Calculated properties

Q: What does r²SCAN+rVV10 give for Ba3Ag4 (space group C2/m, monoclinic)?
A: The calculated bandgap is 0.0 eV.

Q: What does HSE give for lanthanum arsenate (space group I41/amd, tetragonal)?
A: The calculated bandgap is 6.1 eV.

Q: What does HSE give for AgAuSc2O4 (space group Pmmn, orthorhombic)?
A: The calculated bandgap is 3.2 eV.

Q: What does HSE give for La3ZnAlSeS6 (space group P63, hexagonal)?
A: The calculated bandgap is 2.6 eV.

Task: estimate the HSE result for FeSi15H14 (space group P3, trigonal).
Answer: calculated bandgap 2.1 eV

Q: What does G0W0 with spin-orbit coupling give for Ba2HfSnO6 (space group Fm-3m, cubic)?
A: The calculated bandgap is 6.3 eV.

Q: What does HSE give for Ag7ZnGa7TcTe4S12 (space group P1, triclinic)?
A: The calculated bandgap is 1.8 eV.

Q: What does r²SCAN give for TiV2O4 (space group Cmmm, orthorhombic)?
A: The calculated bandgap is 0.5 eV.